Computed values

bulk zinc blende (F-43m) ZnO | PBEsol on r2SCAN+rVV10 geometries (remark: not checked against measurements) | E − E_bulk(wurtzite, P63mc) 13.9 meV per cation